## B2 HoCd
DFT-r2SCAN results
D_calc: 9.06 g/cm^3
D(EF): 0.81 per eV per atom

## calcium tin oxide Ca2Sn3O8 (space group C2/m, No. 12)
DD-r2SCANH with spin-orbit coupling results
calculated VBM–CBM gap: 5.77 eV